Calculated properties

formula; space group; case; observed; method; remark; result
CdAg2GeTe2S2; C2; -; -; r²SCAN+rVV10; -; magnetic moment 0.00 μB per atom
La2IrO6; P212121; -; -; r2SCAN meta-GGA; -; bulk modulus 115 GPa
SnAlCuSe4; I-4; -; SnAlCuSe4 (tetragonal): band gap = 1.9 eV; HSE06 hybrid DFT; -; "computed least direct gap 1.59 eV; computed band gap with spin-orbit coupling 1.51 eV"
Ti5Se4; I4/m; (210) surface; -; r2SCAN meta-GGA; -; work function 3.60 eV
MoW7(110) surface; Im-3m; sites: 2; -; RPA, on RPBE's structures; -; adsorption energy of CO in the RPA -1.61 eV
LiNO3; R-3c; -; -; HSE06 hybrid DFT; -; magnetic moment 0.00 μB per atom
Ti2CuSi2; P4/mbm; (100) surface; -; r2SCAN meta-GGA; -; surface energy 1.86 J/m²
CuPtMg4(110) surface; I422; -; -; r2SCAN meta-GGA; on the first side of (110), next to Cu; "barrier to splitting gaseous H2 in r2SCAN 0.403 eV; transition-state energy for splitting H2 in r2SCAN 0.40 eV"
Fe8CoZn3O16; R3m; -; -; r²SCAN+U; -; "density 5.29 g/cm³; energy above competing phases 3 meV/atom"
RuMg31C48; Cm; -; -; r2SCAN meta-GGA; -; "shear modulus 69 GPa; Young's modulus 173 GPa"
CdCo7B16O32; C2; -; -; r²SCANh; the magnetic order is undecided; magnetic moment 0.05 μB per atom
SrTe3O8; P42/m; Ti_Te; -; the study of a defect (r²SCAN, against HSE06's band edges); -; defect's formation energy in mid-gap, under the growth that favours it 1.64 eV
ZnBa3O4; Pnma; -; -; r²SCAN+rVV10; -; computed least direct gap 3.46 eV
perovskite GaLuO3; Pnma; -; -; r²SCAN+U; -; bulk modulus 208 GPa
Cu2ZnSnTe3Se; Cm; -; -; r2SCAN meta-GGA; -; bulk modulus 54 GPa
Hf2SnN MAX phase; P63/mmc; (10-13) surface; -; r2SCAN meta-GGA; -; work function 3.94 eV
MnAu12Zn3; P-6m2; -; -; r2SCAN meta-GGA; -; "shear modulus 20 GPa; Young's modulus 58 GPa"
HfZrRh2; Cmcm; -; -; r2SCAN meta-GGA; -; "density 11.08 g/cm³; energy above competing phases -7 meV/atom; cohesive energy 6.66 eV/atom; states at Fermi level 0.37 per eV per atom"
Ba3NaSbO6; R-3c; -; -; r²SCAN+rVV10; -; "depth of the self-trapped hole's level 1.74 eV; hole self-trapping energy 0.529 eV"
petedunnite (ZnCaSi2O6); -; -; -; HSE06 hybrid DFT; -; "complexity factor of the electrons in HSE06 1; electron mass in HSE06, in the lightest direction 0.41 mₑ; electron mass in HSE06, in the heaviest direction 0.44 mₑ; least vertical distance from the electrons' band to the next, near its edge, in HSE06 2.48 eV; assured complexity factor of the electrons in HSE06 1; assured density-of-states mass of the electrons in HSE06 0.42 mₑ"
YSrF5; C2/c; -; -; r2SCAN meta-GGA; -; formation energy -4.39 eV per atom
HfIn2S3; P21/m; -; -; HSE06 hybrid DFT; -; "computed least direct gap 0.85 eV; computed band gap with spin-orbit coupling 0.38 eV"
Ho2TeS2(011) surface; Immm; -; -; r2SCAN meta-GGA; 4f levels left out; ionization energy 5.92 eV
KAuHg3; Cmcm; (110) surface; -; r2SCAN meta-GGA; -; "adsorption energy of O by r2SCAN 1.925 eV; adsorption energy of OOH by r2SCAN 3.65 eV; adsorption energy of O less that of OOH by r2SCAN -1.72 eV"
Ru4MnTa3(100) surface; P4/mmm; -; -; RPBE; on the TaMnRu2 side of (100), O next to Ta, H to Mn, Ru and Ta; energy of H2O's fragments side by side in RPBE -1.78 eV
CrFe2Ge; Fm-3m; -; -; r2SCAN meta-GGA; -; "density 8.15 g/cm³; energy above competing phases 176 meV/atom; cohesive energy 4.05 eV/atom; states at Fermi level 0.86 per eV per atom"
TiIn2O5; Pnma; Mn_In; -; the study of a defect (r²SCAN, against HSE06's band edges); -; defect's formation energy in mid-gap, under the growth that favours it 0.04 eV
MgTiN2; R-3m; -; -; r2SCAN meta-GGA; -; formation energy -1.56 eV per atom
ZrAg4Se4; I-42m; -; -; HSEsol; -; formation energy -0.60 eV per atom
Cu8Al7TiO16; R-3m; -; -; B3LYP; -; "density 4.96 g/cm³; energy above competing phases 47 meV/atom"
Zn2NiSr3; Pnma; -; -; r²SCAN+rVV10; -; "density 4.33 g/cm³; energy above competing phases 40 meV/atom; cohesive energy 2.47 eV/atom; states at Fermi level 0.57 per eV per atom"
Ga2Ag; P4/mmm; -; -; r²SCAN+rVV10; -; magnetic moment 0.00 μB per atom